1. HfZrPtSe6 (P3m1), neutral Pt_Hf center, 36-atom cell, μi = μi(pure element): rVV10 formation energy 3.53 eV
2. Sn2Ge3 (I41), neutral Ge vacancy (next to 2 Ge and 2 Sn), 30-atom cell, Sn-rich: TPSS (remark: doubtful: it includes the strain energy of another functional's geometry) formation energy 1.16 eV
3. Sc2NiGa (P4/mmm), neutral Ga vacancy, 32-atom cell, from the pure elements: LDA (remark: doubtful: it includes the strain energy of another functional's geometry) formation energy 2.06 eV
4. Zr3GaO (Cmcm), neutral V_O center, 30-atom cell, μi = μi(pure element): r2SCAN formation energy 6.04 eV
5. Al3PAsSb (P3m1), neutral V_As center (site 2 of 2), 48-atom cell, μi = μi(pure element): TPSS (remark: doubtful: it includes the strain energy of another functional's geometry) formation energy 3.42 eV
6. Ga4Al2P3As3 (Pm), neutral P_i center, 24-atom cell, μi = μi(pure element): SevenNet-0+D3(BJ) (machine-learned potential) formation energy 2.09 eV
7. HfRh6Sb (P4/mmm), neutral V_Sb center, 32-atom cell, μi = μi(pure element): r2SCAN formation energy 3.60 eV
8. CaCu2Ga3 (P6/mmm), neutral Cu vacancy, 36-atom cell, from the pure elements: r2SCAN formation energy 0.48 eV